First-principles data

compound, space group, case, functional, remark, γ_surf [J/m²]
PbO2, C2/m, "(001) surface, 8.4 Å film", optB86b-vdW, doubtful: it includes the strain energy of another functional's geometry, 0.95